amorphous In-Ga oxide (In:Ga = 1:2), O atom (bonded to 1 In and 2 Ga; 2.60 Å from the defect) at interstitial H (charge +1; as a hydroxyl; nearest metals Ga at 2.4 Å, Ga at 2.5 Å, In at 2.6 Å, In at 2.9 Å and In at 3.1 Å) / DFT (r2SCAN) (remark: not checked against measurements; a learned potential made the glass; without the cell's charged background, about 0.2 eV higher per unit of positive charge; with the core hole its sign may differ) / initial-state O 1s binding-energy shift (relative to its element's mean in the defect-free film): 0.12 eV / initial-state O 1s binding-energy shift (relative to the same atom without the defect): -0.08 eV
NH₃ adsorbate layer on Si-terminated PtSi(011), indexed with b < a < c, A = 1.58 nm² / optB88-vdW//rev-vdW-DF2 (remark: not checked against measurements) / mean adsorption energy per adsorbate (negative if bound) (0.6 per nm²): -1.15 eV / mean adsorption energy per adsorbate (negative if bound) (2.5 per nm²): -0.95 eV / mean adsorption energy per adsorbate (negative if bound) (3.8 per nm²): -0.71 eV / mean adsorption energy per adsorbate (negative if bound) (5.1 per nm²): -0.55 eV
cubic aluminum arsenide, substitutional Sb impurity at the Al site (Sb_Al), 1E20 defects/cc, defect charge +2, free-carrier scattering off / r²SCAN + T-matrix and Boltzmann transport (remark: this method missed its lab check on dopants that give free carriers) / mean phonon-defect scattering rate from the mass change alone (0.5 THz): 0.027 ns⁻¹ / mean phonon-defect scattering rate from the mass change alone (1 THz): 0.58 ns⁻¹ / mean phonon-defect scattering rate from the mass change alone (1.5 THz): 5.5 ns⁻¹ / mean phonon-defect scattering rate from the mass change alone (2 THz): 55 ns⁻¹ / mean phonon-defect scattering rate from the mass change alone (3 THz): 45 ns⁻¹ / mean phonon-defect scattering rate from the mass change alone (4 THz): 31 ns⁻¹
the gas-phase dissociation GeMeCl3 → GeMeCl2 + Cl / CCSD(T)//ωB97X-D3(BJ) (remark: not checked against measurements) / bond dissociation energy at 0 K: 4.06 eV